Computed values

## gas-phase ion-pair formation e⁻ + AsCl2(OtBu) → AsCl2⁻ + OtBu⁺ (rearranged) + e⁻
CCSD(T)//ωB97X-D3(BJ) results
remark: not checked against measurements; a ground state's spin is unsure
thermochemical threshold energy at 0 K: 7.38 eV

## gas-phase ion-pair formation e⁻ + BMe2(NiPr2) → BMe2⁻ + NiPr2⁺ (rearranged) + e⁻
ωB97M-V//ωB97X-D3(BJ) results
remark: not checked against measurements
thermochemical threshold energy at 0 K: 9.70 eV

## gas-phase dissociative ionization e⁻ + GeMe3(OSiH3) → GeMe2(OSiH3) + CH3⁺ + 2 e⁻
CCSD(T)//ωB97X-D3(BJ) results
remark: not checked against measurements
thermochemical threshold energy at 0 K: 13.30 eV

## the gas-phase dissociative electron attachment e⁻ + CoCp(CO)(NCMe) → Co(CO)(NCMe) + Cp⁻, NCMe: acetonitrile
B2GP-PLYP-D3(BJ)//ωB97X-D3(BJ) results
remark: not checked against measurements; a ground state's spin is unsure; spin-contaminated
thermochemical threshold energy at 0 K: 1.09 eV

## the gas-phase dissociative ionization e⁻ + BH(iPr)2 → BH(iPr) + iPr⁺ + 2 e⁻
PBE0-D3(BJ)//ωB97X-D3(BJ) results
remark: not checked against measurements
thermochemical threshold energy at 0 K: 11.34 eV

## gas-phase dissociative ionization e⁻ + NbEtCl4 → NbEtCl3⁺ + Cl + 2 e⁻
CCSD(T)//ωB97X-D3(BJ) results
remark: not checked against measurements; some of this molecule's thresholds have a large triples correction
thermochemical threshold energy at 0 K: 10.44 eV

## the gas-phase dissociative electron attachment e⁻ + SeH(hmds) → Se(hmds) + H⁻, hmds: bis(trimethylsilyl)amido
B2GP-PLYP-D3(BJ)//ωB97X-D3(BJ) results
remark: not checked against measurements
thermochemical threshold energy at 0 K: 2.20 eV

## gas-phase dissociative ionization e⁻ + SiF(NMe2) → SiF + NMe2⁺ (rearranged) + 2 e⁻
CCSD(T)//ωB97X-D3(BJ) results
remark: not checked against measurements
thermochemical threshold energy at 0 K: 9.96 eV

## the gas-phase dissociative electron attachment e⁻ + SiCl2(NMe2)2 → SiCl2(NMe2)⁻ + NMe2
CCSD(T)//ωB97X-D3(BJ) results
remark: not checked against measurements
thermochemical threshold energy at 0 K: 1.98 eV

## gas-phase loss of neutral bis(trimethylsilyl)amido from InCl2(hmds) on electron-impact ionization, giving InCl2⁺ and 2 e⁻, hmds: bis(trimethylsilyl)amido
PBE0-D3(BJ)//ωB97X-D3(BJ) results
remark: not checked against measurements
thermochemical threshold energy at 0 K: 11.33 eV

## the gas-phase ion-pair formation e⁻ + AlCl2(iPr-amd) → AlCl2⁻ + iPr-amd⁺ (rearranged) + e⁻, iPr-amd: N,N'-diisopropylacetamidinato
PBE0-D3(BJ)//ωB97X-D3(BJ) results
remark: not checked against measurements
thermochemical threshold energy at 0 K: 8.65 eV

## the gas-phase dissociative ionization e⁻ + Te(NH2)(NEt2) → Te(NEt2)⁺ + NH2 + 2 e⁻
r2SCAN-D4//ωB97X-D3(BJ) results
remark: not checked against measurements; a ground state's spin is unsure
thermochemical threshold energy at 0 K: 9.19 eV

## the gas-phase dissociative ionization e⁻ + As(NEt2)2(OH) → As(NEt2)(OH)⁺ + NEt2 + 2 e⁻
B2GP-PLYP-D3(BJ)//ωB97X-D3(BJ) results
remark: not checked against measurements
thermochemical threshold energy at 0 K: 8.54 eV

## gas-phase ion-pair formation e⁻ + Sc(NMe2)2(OH) → Sc(NMe2)2⁺ + OH⁻ + e⁻
PBE0-D3(BJ)//ωB97X-D3(BJ) results
remark: not checked against measurements
thermochemical threshold energy at 0 K: 9.08 eV

## gas-phase dissociative electron attachment e⁻ + AsMe2(NEtMe) → AsMe2⁻ + NEtMe
r2SCAN-D4//ωB97X-D3(BJ) results
remark: not checked against measurements
thermochemical threshold energy at 0 K: 1.55 eV

## the gas-phase ion-pair formation e⁻ + MnCp(CO)(NCMe) → MnCp(NCMe)⁻ + CO⁺ + e⁻, NCMe: acetonitrile
r2SCAN-D4//ωB97X-D3(BJ) results
remark: not checked against measurements; a ground state's spin is unsure
thermochemical threshold energy at 0 K: 14.56 eV

## gas-phase dissociative electron attachment e⁻ + Y(NH2)(OiPr)2 → Y(NH2)(OiPr)⁻ + OiPr
B2GP-PLYP-D3(BJ)//ωB97X-D3(BJ) results
remark: not checked against measurements
thermochemical threshold energy at 0 K: 4.18 eV

## gas-phase dissociative electron attachment e⁻ + Co(NH2)(cod) → Co(cod) + NH2⁻, cod: 1,5-cyclooctadiene
B2GP-PLYP-D3(BJ)//ωB97X-D3(BJ) results
remark: not checked against measurements; spin-contaminated
thermochemical threshold energy at 0 K: 2.53 eV

## gas-phase dissociative ionization e⁻ + LaCp2Br → LaCpBr⁺ + Cp + 2 e⁻
PBE0-D3(BJ)//ωB97X-D3(BJ) results
remark: not checked against measurements
thermochemical threshold energy at 0 K: 9.48 eV

## the gas-phase dissociative ionization e⁻ + SnMe3(SMe) → SnMe2(SMe) + CH3⁺ + 2 e⁻
CCSD(T)//ωB97X-D3(BJ) results
remark: not checked against measurements
thermochemical threshold energy at 0 K: 12.72 eV

## gas-phase dissociative electron attachment e⁻ + TiH(iPr)3 → Ti(iPr)3⁻ (rearranged) + H
r2SCAN-D4//ωB97X-D3(BJ) results
remark: not checked against measurements
thermochemical threshold energy at 0 K: 2.50 eV

## the gas-phase dissociative electron attachment e⁻ + Hf(vinyl)(NMe2)3 → Hf(NMe2)3⁻ + C2H3
r2SCAN-D4//ωB97X-D3(BJ) results
remark: not checked against measurements
thermochemical threshold energy at 0 K: 3.55 eV

## the gas-phase ion-pair formation e⁻ + Se(NHMe)(NEtMe) → Se(NHMe)⁻ + NEtMe⁺ (rearranged) + e⁻
PBE0-D3(BJ)//ωB97X-D3(BJ) results
remark: not checked against measurements
thermochemical threshold energy at 0 K: 5.76 eV

## gas-phase dissociative electron attachment e⁻ + Te(NEt2)(OH) → Te(NEt2)⁻ + OH
r2SCAN-D4//ωB97X-D3(BJ) results
remark: not checked against measurements
thermochemical threshold energy at 0 K: 1.02 eV

## gas-phase dissociative ionization e⁻ + P(NEt2)2(OH) → P(NEt2)(OH)⁺ + NEt2 + 2 e⁻
PBE0-D3(BJ)//ωB97X-D3(BJ) results
remark: not checked against measurements
thermochemical threshold energy at 0 K: 8.72 eV

## gas-phase dissociative ionization e⁻ + CoCp(NMe3) → CoCp + NMe3⁺ + 2 e⁻
ωB97M-V//ωB97X-D3(BJ) results
remark: not checked against measurements
thermochemical threshold energy at 0 K: 9.09 eV

## the gas-phase dissociative ionization e⁻ + Fe(CO)4(NMe3) → Fe(CO)3(NMe3)⁺ + CO + 2 e⁻
ωB97M-V//ωB97X-D3(BJ) results
remark: not checked against measurements; far from the other functionals; the double hybrid and the other functionals disagree; a ground state's spin is unsure
thermochemical threshold energy at 0 K: 6.88 eV

## gas-phase dissociative electron attachment e⁻ + V(NtBu)F3 → VF3⁻ + NtBu
B2GP-PLYP-D3(BJ)//ωB97X-D3(BJ) results
remark: not checked against measurements
thermochemical threshold energy at 0 K: 2.96 eV

## gas-phase ion-pair formation e⁻ + Y(NH2)(OiPr)2 → Y(NH2)(OiPr)⁺ + OiPr⁻ + e⁻
B2GP-PLYP-D3(BJ)//ωB97X-D3(BJ) results
remark: not checked against measurements
thermochemical threshold energy at 0 K: 8.56 eV

## the gas-phase ion-pair formation e⁻ + ScCl2(NMe2) → ScCl2⁻ + NMe2⁺ (rearranged) + e⁻
r2SCAN-D4//ωB97X-D3(BJ) results
remark: not checked against measurements
thermochemical threshold energy at 0 K: 8.37 eV

## gas-phase ion-pair formation e⁻ + Fe(C6H6)(C4H6) → Fe(C6H6)⁻ + 1,3-C4H6⁺ + e⁻, ligand: butadiene
B2GP-PLYP-D3(BJ)//ωB97X-D3(BJ) results
remark: not checked against measurements; the double hybrid and the other functionals disagree; a ground state's spin is unsure
thermochemical threshold energy at 0 K: 12.46 eV

## gas-phase DEA of the acetamidinate compound TiCl3(Me-amd) to TiCl3⁻ plus the neutral N,N'-dimethylacetamidinate radical, Me-amd: N,N'-dimethylacetamidinato
PBE0-D3(BJ)//ωB97X-D3(BJ) results
remark: not checked against measurements
thermochemical threshold energy at 0 K: 1.42 eV